Calculated properties

[PBEsol] wurtzite GaN in P6_3mc, N_i× defect, supercell size: 36 atoms, chemical potential limit: Ga-rich: formation energy = 5.82 eV
[PBE] triclinic Hf2ZrSi3N8 in P1, Vac_N× defect (site 1 of 8), 28-atom cell, chemical potentials of the pure elements (remark: doubtful: it includes the strain energy of another functional's geometry): formation energy = 3.60 eV
[PBEsol] B2 CoFe in Pm-3m, neutral B interstitial, 32-atom cell, Co-rich: formation energy = 1.08 eV
[MS2] monoclinic ordered In0.5Ga1.5O3 in Cm, Vac_O× defect (site 6 of 6), 30-atom cell, chemical potentials of the pure elements (remark: doubtful: it includes the strain energy of another functional's geometry): formation energy = 4.63 eV